With DFT (r2SCAN), we obtain for Ba5MgAg2 in I4/mcm a product of resistivity and electron mean free path along the least favourable axis of 59.6 ×10⁻¹⁶ Ω m² and a current spin polarization of 34 %.

Calculations on Fe2RuPt9 in P4/mmm with r²SCAN with spin–orbit coupling yield a magnetic anisotropy energy density of 2.28 MJ/m³ and a magnetocrystalline energy of 0.84 meV per magnetic atom.

Calculations on CuMnIn2Te4 in I-42m with r²SCAN+rVV10 yield a Cu 3d PDOS per atom integrated over occupied states of 9.8, a DOS-weighted average of E − EF over occupied Cu 3d states of -3.09 eV, a Mn 3d PDOS per atom integrated over occupied states of 5.4, a DOS-weighted average of E − EF over occupied Mn 3d states of -4.03 eV, an In 5s PDOS per atom integrated over occupied states of 1.3 and a DOS-weighted average of E − EF over occupied In 5s states of -6.36 eV.

With DFT (r2SCAN), we obtain for Ni2CuIn in Pmmn an ε′(633 nm) of -5.7 and an imaginary permittivity ε″ at 633 nm of 17.

With r²SCAN+U, we obtain for Na2VSiO4(CO3) in P21/m an electric field gradient Vzz at Na of 1.42 ×10²¹ V/m², a η of the EFG at Na of 0.74, a magnitude of CQ(Na) of 3.56 MHz, a highest Na NQR frequency of 1.94 MHz, an electric field gradient Vzz at V of 7.47 ×10²¹ V/m² and a η of the EFG at V of 0.59.

Calculations on C15H13Cl2CoN5S in P-1 with r²SCAN+rVV10 yield a NN C–H separation of 1.08 Å, a NN C–N separation of 1.15 Å, a shortest N–N bond length of 1.31 Å, a shortest C–C bond length of 1.39 Å, a NN C–S separation of 1.71 Å and a NN Co–N separation of 1.94 Å.

With r²SCAN+rVV10, we obtain for Ca8Bi5S in I-4 a mean Bader basin volume V_Bader of Ca of 15.6 Å^3, a mean Bader basin volume V_Bader of Bi of 52.1 Å^3 and a mean Bader basin volume V_Bader of S of 38.3 Å^3.

Calculations on Na3Ag3CuF8 in C2/m with r²SCAN+U yield a mean Bader basin volume V_Bader of Na of 7.8 Å^3, a mean Bader basin volume V_Bader of Ag of 19.4 Å^3, a mean Bader basin volume V_Bader of Cu of 8.8 Å^3 and a mean Bader basin volume V_Bader of F of 14.4 Å^3.

With DFT (r2SCAN), we obtain for Li2CuSn2 in I41/amd a magnitude of CQ(Cu) of 1.74 MHz, a highest Cu NQR frequency of 0.872 MHz, an electric field gradient Vzz at Sn of -11.7 ×10²¹ V/m² and a η of the EFG at Sn of 1.

With r²SCAN+rVV10, we obtain for Cs4HF3 in Pm-3m a NN Cs–F separation of 3.00 Å and a NN Cs–H separation of 3.00 Å.

With r²SCAN+rVV10, we obtain for ReBr5 in P-1 a Re-5d N(EF) per eV per Re atom of 1.17 and a Br-4p N(EF) per eV per Br atom of 0.35.

Calculations on Zr6BiSb in Pm-3 with DFT (r2SCAN) yield a Sb 5s PDOS per atom integrated over occupied states of 1.5, a DOS-weighted average of E − EF over occupied Sb 5s states of -10.32 eV, a Sb 5p PDOS per atom integrated over occupied states of 3.6 and a DOS-weighted average of E − EF over occupied Sb 5p states of -3.85 eV.